| Formula | Symmetry | System | Functional | Remark | Result |
|---|---|---|---|---|---|
| ZnCd4Te5 | Cm, #8 | (010) face, 4.5 Å film | HSE06 | - | mean nearest-neighbor separation 2.694 Å; vertical distance between the film's topmost and bottommost nuclei 2.978 Å; minimum interatomic distance 2.577 Å |
| Ba4Si3GeN8 | P-4, #81 | - | r²SCAN | - | calculated band gap Eg 2.59 eV |
| PtSn2Se6 | C2/m, #12 | Cl_Se center (next to 1 Pt and 2 Sn), 1 in 18 | rVV10 | - | DOS within ~0.4 eV of EF 0.304 states/eV per atom |
| Sn4Ge3Si3 | Cm, #8 | Bi_Ge center (site 1 of 3), 1 in 9 | r²SCAN | - | DOS within ~0.4 eV of EF 0.175 states/eV per atom |
| L12 Ru3Nb | - | Cr_Ru center, 1 in 24 | MS-PBEl | - | DOS within ~0.4 eV of EF 1.051 states/eV per atom; DOS spin polarization near EF 0.35 %; maximum spin magnetic moment on a single atom 2.431 Bohr magnetons |
| inverse Heusler GaCoMn2 | F-43m, #216 | Ag_Mn center (next to 4 Co and 4 Mn), 1 in 16 | PET-OMat-S (machine-learned potential) | - | ΔE_sub 1.91 eV |
| ZnInScSe3 | Cmcm, #63 | (110) face, 11.2 Å film | HSE06 | - | specific surface energy 0.37 J/m2 |
| In2Ni4Sr | I4/mcm, #140 | (101) face, 13.8 Å film | r²SCAN | - | DOS within ~0.2 eV of EF 0.827 states/eV per atom |
| wattersite (Hg5CrO6) | - | - | r²SCAN | - | calculated maximum bandgap in the neighbourhood of the Fermi energy 1.226 eV; calculated energy separation between the highest filled and lowest empty states 1.226 eV |
| Sc6Ge2PTe3 | C2/m, #12 | (010) face, 5.9 Å film | BEEF-vdW | - | work function φ 4.18 eV |
| TaSi2C3 | I-4m2, #119 | - | PET-OMAD-S (machine-learned potential) | without LO-TO splitting | top zone-centre optical mode 801 1/cm |
| SnZnCu2S4 | P-42c, #112 | neutral S_Sn center, 32-atom cell | PBEsol+D3(BJ) | - | calculated energy separation between the highest filled and lowest empty states 0.000 eV |
| Sr2MnZnO2S2 | Cm | Hg substituting for Zn, 1 in 4 | r²SCAN | - | net spin magnetisation per cell 0.000 Bohr magnetons; maximum spin magnetic moment on a single atom 3.913 Bohr magnetons |
| Pb4CaBa | Pnma, #62 | - | MS-PBEl | doubtful: it includes the strain energy of another functional's geometry | ΔEf -0.44 eV/atom |
| MgCd2SSe2 | P3m1 | (11-20) surface, 7.8 Å film | HSE06 | - | EA 3.84 eV |
| γ-Ti3O5 | C2/c, #15 | Cr_Ti center (site 2 of 2), 1 in 12 | HISS | - | net spin magnetisation per cell 0.000 Bohr magnetons; maximum spin magnetic moment on a single atom 2.595 Bohr magnetons |
| Al4Sc3YN8 | Cm, #8 | P_N center (site 5 of 8), 12.5% P | HSE06 | - | mean dopant-site bond length (CN = 6) 2.847 Å; ΔV/V (per-atom volumes) 28.06 % |
| alpha′-AlH3 | - | Ge_Al center (site 1 of 2), 1 in 18 | MACE-MPA-0+D3(BJ) (machine-learned potential) | - | ΔE_sub 2.03 eV |
| BaCuCrTe3 | P21/m | (010) surface, 6.3 Å film | r²SCAN | - | mean nearest-neighbor separation 2.733 Å; vertical distance between the film's topmost and bottommost nuclei 4.936 Å; minimum interatomic distance 2.534 Å |
| Sn3GeS3Se5 | P3m1, #156 | Nb_Sn center (site 2 of 3), 1 in 12 | r²SCAN | doubtful: it includes the strain energy of another functional's geometry | ΔE_sub -1.49 eV |
| GaCr2V2Se8 | Imm2, #44 | (110) face, 10.1 Å film | HSEsol | doubtful: this k-mesh is coarse for a metal | EA 4.82 eV |
| MoW3S5Te3 | P3m1, #156 | neutral Vac_S center (site 1 of 5), 36-atom cell | HISS | doubtful | net spin magnetisation per cell 0.198 Bohr magnetons; maximum spin magnetic moment on a single atom 0.421 Bohr magnetons |
| GaPdSrBa | R3m, #160 | (11-20) face, 6.7 Å film | HSE06 | doubtful: it includes the strain energy of another functional's geometry | specific surface energy 0.53 J/m2 |
| V2NiSe6 | C2/m, #12 | Hf_V center, 1 in 6 | optB88-vdW | doubtful: it includes the strain energy of another functional's geometry | ΔE_sub -1.30 eV |
| C54 TiSi2 | Fddd | V substituting for Si, 1 in 24 | GGA-PBEsol | - | ΔE_sub 1.50 eV |
| Y6ZnSe5 | C2/m | - | PET-MAD-S 1.6 (machine-learned potential) | - | compression modulus 70 GPa |
| famatinite-type Ga3InP4 | - | neutral Vac_In center, 32-atom cell, from the pure elements | r²SCAN | - | formation enthalpy 4.46 eV |
| YIr4Ga6 | I-42m | (001) surface, 9.2 Å film | r²SCAN+SOC | doubtful: it includes the strain energy of another functional's geometry | specific surface energy 1.76 J/m2 |
| AlIn3Sb4 | Amm2, #38 | neutral Al_In center (site 2 of 2), 32-atom cell, from the pure elements | MACE-MPA-0 (machine-learned potential) | - | formation enthalpy -0.03 eV |
| RuCa3NaO6 | R-3c, #167 | - | PBEsol+DMFT | not the ground state | largest paramagnetic-state d-shell local moment at long times 2.342 Bohr magnetons; max. instantaneous d moment 2.660 Bohr magnetons |
| Mg2ScPd3 | P4/mmm | neutral Mg vacancy, 48-atom cell | r²SCAN+D3(BJ) | - | DOS within ~0.4 eV of EF 0.398 states/eV per atom |
| ReTe2 | - | neutral Vac_Te center (site 2 of 4) in a sheet, 36-atom cell, Te-rich | HSE06 | - | formation enthalpy 3.46 eV |